Within HISS, Hf4Ta4Ga3Si (P2) (remark: doubtful: it includes the strain energy of another functional's geometry) is found to have a formation energy referenced to the Ima2 phases of HfTaGa and HfTaSi of -5.297 meV per atom. Within HISS, Hf₄Ta₄GaSi₃ (P2) (remark: doubtful: it includes the strain energy of another functional's geometry) is found to have a formation energy referenced to the Ima2 phases of HfTaGa and HfTaSi of -3.814 meV per atom.